Computed values

According to r2SCAN+rVV10, a (101) slab of BaBiFMg in #129 has a surface energy of 0.66 J/m².

At the r2SCAN+rVV10 level, SiTiY in #129 shows a surface energy of the lowest termination of the easiest face of 0.98 J/m² and a work function of the lowest termination of the easiest face of 2.94 eV.

According to r2SCAN+DMFT at 600 K, paramagnetic, HgCrTeO6 in C2/c (double counting: following, kelvin: 600) has a paramagnet's largest lasting local moment along one axis by DMFT of 1.97 μB and a largest instantaneous local moment along one axis by DMFT of 2.31 μB.

According to r²SCAN, Pd5Te in C2/m has a bulk modulus of 147 GPa.